DFT results

Within PBEsol, the (10-10) surface of LiAuSn2 (P-3m1) (3.8 Å film) is found to have a calculated bandgap of 0.00 eV.